PET-MAD-S 1.6 (machine-learned potential) run on Li2MgZnAs2 (space group P-4m2) finished: mixing energy relative to LiMgAs and LiZnAs in the F-43m structure = 14.46 meV atom⁻¹